Calculated properties

Within r2SCAN, Re diffusion by exchange with a vacancy in CuAl2 (copper dialuminide) [I4/mcm, tetragonal] (substitutional on the Al site, paired with V_Al) is found to have a Bader charge on Re in the most stable configuration of -1.84 e, a Re magnetic moment in the lowest-energy configuration of 0 μ_B, a relaxation volume in the lowest-energy state of -8.8 Å³, a minimum Re-Al distance in the ground state of 2.51 Å and a minimum Re-Cu distance in the ground state of 2.69 Å. Within r²SCAN+rVV10, Re adatom on free-standing single-layer 1H-MoS2 containing three empty S columns about one ring (where the adatom comes to rest) is found to have an electrons lost by Re according to Bader charge analysis of -0.28 e, a Hirshfeld moment on Re of 0.28 μ_B, a total magnetization of 1 μ_B and a shortest Re-Mo distance of 2.38 Å.